When KInSe (Cmcm, No. 63) is calculated with r2SCAN+rVV10, the formation energy per atom is -1.0 eV/atom.
We ran DFT (r2SCAN) on Ca3LaFe8As8 (P4/mmm, No. 123) and found that its formation energy per atom is -0.6 eV/atom.
We ran r2SCAN+U on GaIrV2O8 (Pnnm, No. 58) and found that its formation energy per atom is -2.0 eV/atom.
We ran hybrid DFT (HSE06) on HfZnP2 (P3m1) and found that its formation energy per atom is -0.7 eV/atom.
We ran hybrid DFT (HSE06) on Cu2HgGeSe3S (Cm) and found that its formation energy per atom is -0.4 eV/atom.
We ran r2SCAN+rVV10 on LiI (Fm-3m, No. 225) and found that its formation energy per atom is -1.4 eV/atom. Experimentally, it has a formation enthalpy of -64.6 kcal/mol (NaCl type, 298 K).
We ran r2SCANh on Ca3Ag8NiV16O48 (P4, No. 75) and found that its formation energy per atom is -2.3 eV/atom.
When Cu2SiO3 (P212121) is calculated with hybrid DFT (HSE06), the formation energy per atom is -1.7 eV/atom.
When ordered ZnGe0.5Si0.5As2 (I-42m, No. 121) is calculated with r2SCAN+rVV10, the formation energy per atom is -0.2 eV/atom.
We ran r2SCAN+rVV10 on Cs2Cu2TiGeO6 (Cm) and found that its formation energy per atom is -1.9 eV/atom.
We ran r2SCAN+rVV10 on Sr3P2H4 (R-3m) and found that its formation energy per atom is -0.8 eV/atom.
We ran DFT (r2SCAN) on Sc2Ti3CN4 (Cmcm, No. 63) and found that its formation energy per atom is -1.8 eV/atom.
When NiMo2O7 (P-1, No. 2) is calculated with r2SCAN+U+rVV10, the formation energy per atom is -1.8 eV/atom.
We ran DFT (r2SCAN) on Sr2GdOsO6 (C2/m, No. 12) and found that its formation energy per atom is -2.7 eV/atom.
When Ca4UON4 (I4/m, No. 87) is calculated with DFT (r2SCAN), the formation energy per atom is -1.8 eV/atom.
When SbSiN (Pca21, No. 29) is calculated with DFT (r2SCAN), the formation energy per atom is -0.6 eV/atom.
When CsAg2S2 (I4/mmm) is calculated with DFT (r2SCAN), the formation energy per atom is -0.5 eV/atom.
When Sc3Sb5O12 (I-43m) is calculated with DFT (r2SCAN), the formation energy per atom is -2.3 eV/atom.
We ran DFT (r2SCAN) on Ta4WCN4 (C2, No. 5) and found that its formation energy per atom is -1.1 eV/atom.
When As4S5 (P21/m, No. 11) is calculated with r2SCAN+rVV10, the formation energy per atom is -0.2 eV/atom.
We ran DFT (r2SCAN) on AgHg2InS4 (I-42m, No. 121) and found that its formation energy per atom is -0.4 eV/atom.
When Ti7SnO16 (P21/m, No. 11) is calculated with DFT (r2SCAN), the formation energy per atom is -3.1 eV/atom.
When SrMgHg10Se4S8 (P1, No. 1) (without spin polarization) is calculated with r2SCAN+rVV10, the formation energy per atom is -0.5 eV/atom.
We ran r2SCANh on half-Heusler ScAuSn (F-43m, No. 216) and found that its formation energy per atom is -0.9 eV/atom.
When Zr4Fe7Si (P-3m1, No. 164) is calculated with DFT (r2SCAN), the formation energy per atom is -0.3 eV/atom.
When Li2Mo3Se4 (P1, No. 1) is calculated with DFT (r2SCAN), the formation energy per atom is -0.9 eV/atom.
When Sc3Mg2Pt3 (P63/mcm, No. 193) is calculated with DFT (r2SCAN), the formation energy per atom is -1.0 eV/atom.
When Sb2Te3 (P-3c1) is calculated with r2SCAN+D4, the formation energy per atom is -0.1 eV/atom. In experiments on Sb2Te3 (rhombohedral, R-3m), the formation enthalpy is -0.117 eV/atom (298 K).
When Li3Ta8Ir8Ga3Sn5 (R3m) is calculated with DFT (r2SCAN), the formation energy per atom is -0.6 eV/atom.
We ran DFT (r2SCAN) on Pb2SbF7 (Cmc21, No. 36) and found that its formation energy per atom is -2.5 eV/atom.
When Ba3MgAu5 (P63/mcm) is calculated with DFT (r2SCAN), the formation energy per atom is -0.7 eV/atom.
When SrInI2F (P4/nmm, No. 129) is calculated with optB86b-vdW, the formation energy per atom is -1.9 eV/atom.